Computed values

[rev-vdW-DF2] the reaction Rh(EtCp)(CO)2* → Rh(cyclo[C(CHCH3)CHCHCHCH])(CO)2* + H* on Rh(111) precovered with 5.7 NH per nm², 1.57 nm² cell: carbon-hydrogen distance in the activated complex (bond being broken) = 1.61 Å, modulus of the imaginary harmonic frequency of the transition structure on a rigid slab = 772 cm-1, net adsorbate charge at the transition state from Bader analysis = -0.42 e, zero-point energy correction to the forward activation energy = -0.20 eV
[rev-vdW-DF2] surface reaction CHCCCHCCHO* + O* ⟶ CHCCCHCCO* + OH* on the Ir(100) slab (remark: close to its periodic image, so may depend on the cell's size): carbon-hydrogen distance in the activated complex (bond being broken) = 1.38 Å, transition-state H–O distance for the bond being formed = 1.15 Å, modulus of the imaginary harmonic frequency of the transition structure on a rigid slab = 1023 cm-1, net adsorbate charge at the transition state from Bader analysis = -1.17 e, zero-point energy correction to the forward activation energy = -0.16 eV